crystal & case & functional & remark & lower-bound log₁₀ uptake-rate ratio, oxidised TiN/HfO₂, at 250 °C & lower-bound log₁₀ uptake-rate ratio, oxidised TiN/HfO₂, at 400 °C & lower-bound log₁₀ uptake-rate ratio, oxidised TiN/HfO₂, at 550 °C & upper limit of log10 of the uptake rate on oxidized TiN over that on HfO₂ at 250 °C & upper limit of log10 of the uptake rate on oxidized TiN over that on HfO₂ at 400 °C & upper limit of log10 of the uptake rate on oxidized TiN over that on HfO₂ at 550 °C \\
\hline
TiN(111), with a full layer of O in the places of the next N, and H on one O in three versus amorphous HfO2 with 6.7 OH per nm² & initial uptake of MoO2Cl2 after the inhibitor butylphosphonic acid (100 Pa; a layer with a one-molecule gap in each cell wherever it stays), precursor at 10 Pa & transition-state theory on r²SCAN+rVV10 (no better than guessing on published processes) & this method missed its lab check on sticking probabilities; first steps on ideal surfaces, not a film's selectivity; one patch of a glass that a learned potential made; the limits are for a further step that takes 1 s or no time; this approach missed its lab check on selectivity; uptake on HfO2 is rough; uptake on oxidised TiN is rough & -1.5 & -2.0 & -1.8 & 2.8 & 3.3 & 3.5 \\